Simulation summary

freestanding HfO₂ membrane with (100) faces and 6 cation layers, derived from the polar oIII polymorph (Pca2_1), polar axis c, 1×2 cell, bare, doped with 2 Sm for Hf and 1 O vacancy per 51 Å² cell, dopants in the middle layers / r2SCAN+rVV10 (remark: not checked against measurements; the doped film is only metastable) / ⟨ECoN⟩ of Sm 5.8 / mean Sm–ligand bond length 2.296 Å / ⟨q_Bader⟩ of Sm 2.10 e / minimum distance between samarium atoms 3.55 Å / shortest Sm–V_O distance 2.09 Å / mean change in the vectors of bonds distant from the dopant sites 0.14 Å